First-principles data

vdW-DF3-opt2 run on Sc3BiTe2 (Immm) finished: E_form = -1.03 eV per atom
BEEF-vdW run on alpha-NiMoO4 (remark: doubtful: it includes the strain energy of another functional's geometry) finished: E_form = -1.59 eV per atom [observed: formation enthalpy = -251.3 kcal/mol (298 K)]